Within LAK on r2SCAN geometries, a Zn atom (bonded to 4 O; 3.00 Å from the defect) at an O vacancy (charge +2; the missing O was bonded to 3 In and 1 Ga; nearest metals In at 1.7 Å, Ga at 2.5 Å, In at 2.5 Å, In at 2.6 Å and Zn at 3.0 Å) in amorphous InGaZnO4 of low density (5.53 g/cm³) (remark: such values missed their lab check; a learned potential made the glass; includes a lasting rearrangement of the glass) is found to have a ⁶⁷Zn quadrupolar coupling constant C_Q of -19.2 MHz.